| formula | space group | method | result |
|---|---|---|---|
| monoclinic magnesium chromium hafnium nitride Mg<sub>3</sub>CrHf<sub>2</sub>N<sub>6</sub> | C2/m | r2SCAN | density of states at the Fermi level with spin-orbit coupling 0.27 per eV per atom; cohesive energy including spin-orbit coupling 5.46 eV atom⁻¹ |
| Na2CeSnBr8 | P2/m | r2SCAN+rVV10 | density of states at the Fermi level with spin-orbit coupling 0.31 per eV per atom |
| LaMgRhSn2 | P4/nmm | r2SCAN | density of states at the Fermi level with spin-orbit coupling 0.41 per eV per atom |
| triclinic magnesium chromium americium oxide MgCr<sub>3</sub>Am<sub>4</sub>O<sub>12</sub> | P-1 | r2SCAN+U | density of states at the Fermi level with spin-orbit coupling 0.50 per eV per atom |